An O atom (bonded to 1 In, 1 Ga and 1 Zn at 1.81 to 2.04 Å) in underdense amorphous InGaZnO4 of density 5.24 g/cm³ (melt-quench model no. 5, without defects) was studied in r2SCAN with semicore states (remark: such values missed their lab check; a learned potential made the glass), where its ¹⁷O quadrupole coupling constant (C_Q) equals 5.44 MHz.